DFT results

In-Ga-Zn oxide (amorphous, 1:2:1 metal atomic ratio), O atom (bonded to 3 In and 1 Ga at 1.86 to 2.32 Å), defect-free, quenched sample 5 by r2SCAN with semicore states (remark: such values missed their lab check; a learned potential made the glass; the sign means little, as η is near 1) -> quadrupole coupling C_Q of ¹⁷O -2.47 MHz
carbon-depositing step CCHCHCCCHCHC* → CHCHCCCHCHC* + C* on the (100) face of iridium by RPBE//rev-vdW-DF2 -> activation barrier from the adsorbed reactant 1.39 eV
a free-standing (-111) film of 6 cation layers cut from monoclinic (P21/c) Hf0.5Zr0.5O2, Hf and Zr in alternate planes, with 2 H2O taken up on each face, doped with 1 Sr for Hf and 1 O vacancy per 44 Å² cell, dopants in the outermost cation layer at the face with the higher vacuum level before doping by r2SCAN on r2SCAN+rVV10 geometries (remark: not checked against measurements; sensitive to the arrangement of H) -> change on doping in the vacuum-level step (face with the higher vacuum level before doping minus face with the lower vacuum level before doping) -0.77 eV
Ag (Fm-3m, no. 225), defect pair of a H interstitial and a lattice vacancy by r2SCAN meta-GGA (remark: not checked against measurements) -> formation energy relative to that of H's most stable site 0.68 eV
isolated Cu adatom on Ta(110) with 25% Sb in the top layer by r2SCAN+rVV10 (remark: this method missed its lab check on metal adatoms; the added element's arrangement is assumed; one such structure, met by chance) -> adsorption energy from the free atom, once it has entered or rearranged the surface -4.259 eV
monoclinic ZrO2 (P21/c, no. 14), Mo substitutional on Zr, charge 0, spin 1, about C1 symmetry, nucleus: O with 1 Mo at 2.05 Å and 2 Zr at 2.06 to 2.13 Å, 2.05 Å from the atom with the most spin by DD-PBE0 on HSE06 geometries -> isotropic ¹⁷O hyperfine coupling a 1.70 MHz, axial ¹⁷O hyperfine coupling b (A∥ = a + 2b) -3.00 MHz, quadrupole coupling eQVzz/h of ¹⁷O -2.96 MHz, net spin on the atom (in its Voronoi cell) 0.074 electrons
amorphous gallium zinc oxide with an atomic Ga:Zn ratio of 2:1, Ga atom (bonded to 4 O; 3.18 Å from the defect) at interstitial H (charge -1; as a hydroxyl; nearest metals Ga at 2.4 Å, Zn at 2.5 Å, Zn at 2.7 Å, Ga at 3.2 Å and Ga at 3.2 Å) by r2SCAN meta-GGA (remark: such values missed their lab check; a learned potential made the glass; metals trap two of the electrons) -> quadrupole coupling C_Q of ⁷¹Ga -15.5 MHz, field-gradient asymmetry η 0.12
amorphous indium zinc oxide with an atomic In:Zn ratio of 1:3, Zn atom (bonded to 4 O; 2.94 Å from the defect) at an O vacancy (charge +2; the missing O was bonded to 4 Zn; nearest metals Zn at 1.9 Å, Zn at 2.1 Å, Zn at 2.4 Å, Zn at 2.9 Å and Zn at 2.9 Å) by LAK on r2SCAN geometries (remark: such values missed their lab check; a learned potential made the glass; the sign means little, as η is near 1) -> quadrupole coupling C_Q of ⁶⁷Zn 20.1 MHz
cubic BAs (F-43m, no. 216), C substitutional on As, charge -1, Td symmetry, local vibrational mode: the 3rd highest of 4, mostly of atoms other than the defect's C, degenerate, in a phonon gap by r2SCAN meta-GGA (remark: its lab check passed, but had no case like this) -> harmonic wavenumber 558 cm-1, harmonic wavenumber (64-site cell, one k-point) 565 cm-1
amorphous indium gallium oxide with an atomic In:Ga ratio of 1:2, O atom (neighbours Ga at 1.86 Å (which has 4 O), Ga at 1.88 Å (5 O), In at 2.10 Å (5 O)), defect-free, quenched sample 1, 1 eV broadening, energy scale calibrated to ZnO's measured peak by LAK with a full core hole on r2SCAN geometries (remark: such values missed their lab check; a learned potential made the glass) -> onset of the O K-edge absorption (where the cross-section reaches 0.25 Mb) 531.97 eV, centroid of the O K-edge absorption (over 528 to 548 eV) 539.02 eV, peak energy of the O K-edge absorption (1st of 3 peaks) 534.1 eV, peak energy of the O K-edge absorption (2nd of 3 peaks) 536.0 eV, peak energy of the O K-edge absorption (3rd of 3 peaks) 541.9 eV
N replacing O near the interface of SiO2 on the polar GaN surfaces, 6.0 Å into the amorphous SiO2 from interface 2, the N face, (000-1), of GaN against SiO2, at a site bonded to 2 Si by HSE06 hybrid DFT (remark: one site in one model; this method missed its lab check) -> isotropic N-14 hyperfine coupling of the atom with the most spin (charge state 0) 25.4 MHz
the reaction W(C6H6)2* + O* → W(C6H6)* + cyclo[CH(O)CHCHCHCHCH]* on W(110) by harmonic transition-state theory on rev-vdW-DF2 (remark: this method missed its lab check on barriers; an adsorbate's ring lies on the surface, and has nearly left its metal; only an estimate, as no saddle converged) -> log10 of the backward rate constant in s⁻¹ (300 °C, per site at unit coverages) -20.6
gas-phase reaction Mo(CO)5(PH3) → Mo(CO)4(PH3) + CO by a collision-limit estimate on PBE0-D3(BJ) (remark: not checked against measurements) -> log10 of an upper bound on the high-pressure rate constant in s⁻¹ (200 °C) -1.0, log10 of an upper bound on the high-pressure rate constant in s⁻¹ (300 °C) 2.4, log10 of an upper bound on the high-pressure rate constant in s⁻¹ (400 °C) 4.7
solid Fe(C7H5Cl2)(C5H5) (C7H5Cl2 has SMILES ClC(Cl)=C[c-]1cccc1), molecular crystal, space group P21/c, 4 formula units per primitive cell by rev-vdW-DF2 (remark: this method missed its lab check on differences between like compounds; this functional's sublimation energies depend on the pseudopotentials) -> static sublimation energy (no vibrations) 106.3 kJ/mol, sublimation enthalpy at 298 K 101.2 kJ/mol, energy to separate the crystal into unrelaxed molecules 108.1 kJ/mol, energy change of a free molecule on relaxing from its shape in the crystal -1.7 kJ/mol
amorphous In-Zn oxide (In:Zn = 1:1), O atom (neighbours Zn at 1.96 Å (which has 4 O), In at 2.11 Å (5 O), In at 2.17 Å (4 O), In at 2.37 Å (6 O); 2.52 Å from the defect) at an O vacancy (charge +2; the missing O was bonded to 4 In; nearest metals In at 2.2 Å, In at 2.3 Å, In at 2.4 Å, In at 2.8 Å and Zn at 3.2 Å), 1 eV broadening, energy scale calibrated to ZnO's measured peak by LAK with a full core hole on r2SCAN geometries (remark: such values missed their lab check; a learned potential made the glass) -> onset of the O K-edge absorption (where the cross-section reaches 0.25 Mb) 531.47 eV, centroid of the O K-edge absorption (over 528 to 548 eV) 537.87 eV, peak energy of the O K-edge absorption (1st of 3 peaks) 534.1 eV, peak energy of the O K-edge absorption (2nd of 3 peaks) 536.2 eV, peak energy of the O K-edge absorption (3rd of 3 peaks) 540.6 eV
monoclinic HfO2 (P21/c), W on Hf's site next to a vacancy of O, on the O site with 3 Hf neighbours at a mean 2.08 Å, net spin 2 μB at charge -2 and 1 μB at charge -3 by HSE06 hybrid DFT (remark: the spin is unsure; the host also self-traps holes; such energies were too low in their lab check) -> vertical emission energy if radiative (hole capture at charge -3) 4.23 eV
antipolar orthorhombic (Pbca) Hf0.5Zr0.5O2 with N on 3.12% of the anion sites and compensating vacancies on 1.56% of the O sites, clamped to the polar phase's (111) plane at +2% biaxial strain, in its own lowest orientation, one quasi-random Hf16Zr16O61N2 cell by DFT-LDA (remark: not checked against measurements) -> energy relative to the polar Pca21 film -6.9 meV per formula unit
O vacancy with added H near the SiO2/Si(001) interface, 5.3 Å into the amorphous SiO2 from interface 1 by HSE06 hybrid DFT (remark: one site in one model; this method missed its lab check) -> transition level above valence band of Si (+1/0) 0.99 eV
a Si dangling bond (backed by two Ge and one Si) near the interface of HfO2/SiO2 on Si0.75Ge0.25(001) strained to Si, 0.6 Å into the Si0.75Ge0.25 from interface 4, the lower (001) face of Si0.75Ge0.25 against SiO2, total charge -1, reaction: Si-H → bare Si + H in a nearby bond by r2SCAN + harmonic transition-state theory (remark: one path at one site in one model; the bonds that change differ from those named; only H's modes are counted; no tunnelling; the same calculation in HSE06 missed its lab check) -> kinetic isotope effect on the reverse rate, hydrogen over deuterium (at 125 °C) 2.5, kinetic isotope effect on the reverse rate, hydrogen over deuterium (at 400 °C) 1.8
4-atom Nb cluster on the Mo(110) surface, lowest form found, unreacted with the surface by DFT (PBEsol) (remark: the same calculation in r2SCAN+rVV10 missed its lab check) -> binding energy per atom against isolated adatoms (positive if bound) 0.61 eV, energy to detach one atom as an isolated adatom 1.05 eV, energy per atom relative to the bulk metal 0.25 eV, energy to split into adsorbed clusters of 2 and 2 atoms 1.19 eV
gas-phase reaction SiH[N(CH3)2]3 + AlCl3 → SiCl[N(CH3)2]3 + AlHCl2 by r2SCAN-D4//ωB97X-D3(BJ) (remark: not checked against measurements; the saddle lies below the separated products) -> activation enthalpy at 298 K (from separated reactants, singlet path) 12.7 kJ/mol
anatase (TiO2), Zn substitutional on Ti, net spin 2 μB at charge +2 and 1 μB at charge +1 by DD-r2SCAN (remark: the same atoms are lower as another defect) -> mass-weighted displacement ΔQ between the charge states (+2/+1) 2.30 amu^½ Å, largest displacement of an atom between the charge states (+2/+1) 0.17 Å
In-Ga-Zn oxide (amorphous, 2:1:3 metal atomic ratio), O atom (bonded to 2 In and 2 Zn; to 1 In and 3 Zn without the defect; 2.90 Å from the defect) at interstitial H (charge -1; as H on metal; nearest metals Zn at 1.5 Å, Zn at 1.8 Å, Zn at 1.9 Å, Zn at 2.9 Å and Zn at 3.4 Å) by HSE06 on r2SCAN geometries (remark: such values missed their lab check; a learned potential made the glass; usually not the lowest form at this charge; includes a lasting rearrangement of the glass) -> quadrupole coupling C_Q of ¹⁷O 2.33 MHz
V2AlC (P63/mmc, no. 194), O(i) diffusion, in the slowest direction, along [001] by RPBE + harmonic transition-state theory on rescaled r2SCAN geometries and vibrations (remark: not checked against measurements; one saddle of the network is mostly a move of host atoms, with an assumed prefactor) -> log10 of the diffusivity in m²/s (100 °C) -76.0, log10 of the diffusivity in m²/s (400 °C) -44.5, log10 of the diffusivity in m²/s (800 °C) -29.8, activation energy of diffusion (Arrhenius slope at 400 °C) 5.24 eV, log10 of the diffusion prefactor D0 in m²/s (400 °C) -5.2
4H-SiC, defect pair of a Be substitutional on Si and an O interstitial, 4H polytype, charge -1, spin 1/2, on the quasi-cubic site of Si, about Cs symmetry, nucleus: C with 4 Si at 1.85 to 1.90 Å, 2.82 Å from the atom with the most spin, mean of 2 alike by DD-PBE0 on HSE06 geometries -> isotropic ¹³C hyperfine coupling a 11.2 MHz, axial ¹³C hyperfine coupling b (A∥ = a + 2b) 2.52 MHz, net spin on the atom (in its Voronoi cell) 0.021 electrons
rutile TiO2 with 4 Sb for Ti and 1 Ti vacancy in 16 formula units, lowest arrangement found, stress-free, space group C2/m, the ideal rutile cell's axes a ≤ b by DFT (PBEsol) (remark: not checked against measurements; the rutile cell can't hold a distortion that may lower it) -> lattice constant a 4.638 Å, lattice constant b 4.642 Å, lattice constant c 2.986 Å, volume per formula unit 32.14 Å³, largest deviation of a cell angle from 90° 0.7 degrees
OH-terminated amorphous SiO2 (4.1 OH nm⁻²), Al atom (in C4H10AlO; bonded to O and C, and to 2 O of the surface) of the adsorbed product of the step O-H* + AlMe2(OiPr) → O-AlMe(OiPr)* + CH4, coverage 0.69 per nm² by HSE06 ΔSCF on r2SCAN+rVV10 geometries (remark: its lab check passed, but had no case like this; one small patch, and a learned potential made the glass; the surface is metastable, as it has a lower form; its calibration, in a metal, may not carry over; the product may have lower forms) -> core-level Al 2p3/2 binding energy (from the vacuum level of the adsorbate-free surface, calibrated to one measured line) 79.60 eV
AlN, Sr substitutional on Al, charge 0, spin 1/2, about Cs symmetry, nucleus: Al with 4 N at 1.87 to 1.90 Å, 3.2 Å from the atom with the most spin, mean of 2 alike by r2SCAN on HSE06 geometries (remark: the isotropic part lacks core polarization) -> isotropic ²⁷Al hyperfine coupling a 0.95 MHz, axial ²⁷Al hyperfine coupling b (A∥ = a + 2b) 0.49 MHz
Cl on O's site in amorphous InGaZnO4, at an O site originally bonded to Ga at 1.83 Å, Ga at 1.85 Å, Zn at 1.96 Å by r2SCAN meta-GGA (remark: a learned potential made the glass; not checked against measurements; one site in one model) -> Fermi level, counted upwards from the conduction band minimum, at which the ion takes two electrons and parts into a neutral O vacancy and a distant ion (charge +1) 0.77 eV
reconstructed amorphous Al2O3 with F, one impact of a neutral 35 eV Ar atom, incident along the normal, on a line that passes 1.32 Å from F 0.7 Å above the top and 1.45 Å from Al 0.5 Å below the top, slab at 0 K, depths below the host's highest atom, negative above it by r2SCAN molecular dynamics (remark: one trajectory, not a mean; a learned potential made the glass) -> gain in potential energy (at 32 fs) 10.70 eV, gain in potential energy (at 34.8 fs) 11.10 eV, gain in potential energy (at 58.1 fs) 18.17 eV, gain in potential energy (at 90.7 fs) 22.18 eV, gain in potential energy (at 131.7 fs) 18.92 eV, gain in potential energy (at 165.2 fs) 14.65 eV
amorphous CaMgSi2O6, reaction Ca-O + HF → Ca-F + H-O of one molecule with one Ca-O bond, mean over 3 typical bonds by PBE0-D3(BJ) on r2SCAN+rVV10 geometries (remark: the same calculation in r2SCAN+rVV10 missed its lab check on reaction energies; a learned potential made the glass; the search is unsure in glasses with a metal; many such bonds gave no path; at some sites the attacked bond doesn't fully break; at some sites it includes a lasting rearrangement of the glass) -> reaction energy (from the free gas and the empty glass, negative if favourable) 0.00 eV
splitting of Pt(PF3)* into Pt* and PF3* on Si-terminated PtSi(011), indexed with b < a < c, precovered by 10.1 Si per square nanometre, 1.58 nm² cell by harmonic transition-state theory on rev-vdW-DF2 (remark: this method missed its lab check on clean surfaces' barriers; the saddle has no imaginary mode on a rigid slab) -> log10 of the forward rate constant in s⁻¹ (200 °C) -1.1, log10 of the forward rate constant in s⁻¹ (300 °C) 1.5, log10 of the forward rate constant in s⁻¹ (400 °C) 3.3